Crystal  Space group  System  Method  Remark  Result  expt.
Co$_{2}$HfSi$_{2}$  I4/mmm  (100) slab, 5.6 Å thick layer  DFT (PBE)  -  electronic DOS in a window of about ±0.2 eV centered on the Fermi energy 1.075 states/eV per atom  -
FeCoNi  C2/m  -  DFT (PBEsol)  -  lattice parameter along the a axis 12.83 Å; unit cell dimension b 2.485 Å; lattice constant c 4.292 Å; ρ 8.923 g/cc; mean distance to the closest neighbouring atom 2.452 Å; angle between the a and c axes of the conventional cell 109.3 deg  -
ordered ZnS$_{0.5}$Se$_{0.5}$  P3m1  Cl on the Se site (site 3 of 3), Cl doping level: 16.7%  DFT (PBE)  -  lattice parameter along the a axis 3.943 Å; lattice constant c 19.80 Å; average distance from the dopant site to its 4 nearest neighbors 2.693 Å; volumetric strain based on volume per atom 1.619 %  -
MoSnSi  P3$_{2}$12  (0001) slab, 11.7 Å thick layer  DFT-LDA  -  E$_{vac}$ − E$_{F}$ 4.48 eV  -
ZrSe2  -  sheet  HSE06 hybrid DFT  -  calculated VBM–CBM gap 1.06 eV  -
Hf2Ti3CN4  R3m  B substituting for N (site 3 of 4), 8.33% B  DFT (PBE)  -  lattice parameter along the a axis 3.130 Å; lattice constant c 38.00 Å; average distance from the dopant site to its 6 nearest neighbors 2.279 Å; volumetric strain based on volume per atom 1.250 %  -
La$_{2}$GaAlO$_{6}$  I4/m  (100) slab, 8.1 Å thick layer  SevenNet-l3i5 (machine-learned potential)  -  surface energy 1.00 J m-2  -
AlSc$_{2}$N$_{3}$  Immm  (001) slab, 13.9 Å thick layer  revPBE  doubtful: it includes the strain energy of another functional's geometry  surface energy 2.57 J m-2  -
AlIn5N6  P31m  -  PBE0@PBE  -  calculated VBM–CBM gap 1.66 eV  -
ZnSiN$_{2}$ (zinc silicon nitride)  R3m  (11-20) slab, 9.1 Å thick layer  DFT-LDA  -  electron affinity χ 4.42 eV  -
rock-salt HfN  Fm-3m  (001) surface, 6.8 Å film  DFT (PBEsol)  -  E$_{vac}$ − E$_{F}$ 2.35 eV  HfN (Fm-3m): work function 3.7 eV
W2C  Pbcn  -  r2SCAN+SOC  -  electronic DOS in a window of about ±0.4 eV centered on the Fermi energy 0.449 states/eV per atom  -
CdNi$_{2}$Br$_{6}$  C2/m  atomically thin sheet, 1 layer thick  rev-vdW-DF2  -  ionization energy 6.31 eV  -
WMoGeSi3  P4mm  neutral W-on-Si antisite (next to 4 Ge, 4 Mo, 1 Si and 1 W), 24-atom cell, from the pure elements  MACE-MPA-0 (machine-learned potential)  -  formation energy 2.88 eV  -
Ti4CoIrNi2Si4  Pm  -  revPBE  doubtful: it includes the strain energy of another functional's geometry  E$_{mix}$ (ref. Ti$_{2}$IrNiSi$_{2}$ and Ti$_{2}$CoNiSi$_{2}$, both P21/m) 0.570 meV/atom  -
In$_{3}$PAsSb  Imm2  (100) slab, 8.9 Å thick layer  DFT (PBE)  -  calculated VBM–CBM gap 0.60 eV  -
Fe4Ni  C2/m  -  MACE-MPA-0 (machine-learned potential)  without LO-TO splitting  maximum zone-center phonon frequency (no LO-TO splitting) 248 cm-1  -
CdZnGa4O8  F-43m  Ni substituting for Ga, 1 in 8  DFT-LDA  doubtful: it includes the strain energy of another functional's geometry  substitution energy 3.14 eV  -
rutile CrO2  P42/mnm  (100) surface, 8.8 Å film  DFT (PBEsol)  doubtful: differences from other cells or methods may come from unequal k-meshes, smearings or other settings  highest spin moment of any atom 1.742 Bohr magnetons  -
GaB5As6  Cm  -  DFT (PBE)  doubtful  average electron effective mass 0.32 mₑ  -
TiAl (titanium monoaluminide)  P-6m2  (11-20) slab, 5.7 Å thick layer  DFT (PBEsol)  -  surface energy 1.65 J m-2  -
Li$_{2}$RhGa  F-43m  (110) slab, 8.4 Å thick layer  r2SCAN meta-GGA  -  electronic DOS in a window of about ±0.2 eV centered on the Fermi energy 0.409 states/eV per atom  -
In$_{2}$GaP$_{2}$As  P3m1  Te on the P site (next to 3 Ga and 1 In), Te doping level: 12.5%  rSCAN  -  calculated energy of the lowest unoccupied state relative to the highest occupied state 0.000 eV  -
Sc$_{2}$InAl$_{2}$N$_{5}$  Cm  -  PBE0  -  calculated largest energy gap near the Fermi level 3.596 eV; calculated energy of the lowest unoccupied state relative to the highest occupied state 3.596 eV  -
Ag2PdSn  P3m1  (11-20) surface, 7.7 Å film  DFT (PBEsol)  -  mean distance to the closest neighbouring atom 2.676 Å; z$_{max}$ − z$_{min}$ of the slab's atomic positions 6.767 Å; minimum interatomic distance 2.596 Å  -
NiBr$_{2}$ (nickel dibromide)  R-3m  atomically thin sheet, thickness of 2 layers  rVV10  -  electron affinity χ 5.42 eV  -
P-gold monobromide  -  atomically thin sheet, thickness of 4 layers  PBE+D3(BJ)  doubtful  m$_{h}$* (harmonic average over directions) 0.503 mₑ  -
HfSi$_{2}$C$_{3}$  Cmc2$_{1}$  (110) slab, 14.9 Å thick layer  DFT (PBEsol)  -  surface energy 2.25 J m-2  -
Cs$_{2}$PbSnIBr$_{5}$  Pmmm  -  SevenNet-l3i5 (machine-learned potential)  -  V/N 43.7 Å3/atom  -
MgSnN$_{2}$ (magnesium tin nitride)  P-6m2  (11-20) slab, 3.7 Å thick layer  DFT-LDA  -  electron affinity χ 4.86 eV  -
HfSSe  C2/m  atomically thin sheet, thickness of 3 layers  DFT-LDA  -  calculated VBM–CBM gap 0.34 eV  -
MnP-type platinum monogermanide  Pnma  (001) slab, 12.3 Å thick layer  DFT-LDA  -  E$_{vac}$ − E$_{F}$ 4.85 eV  -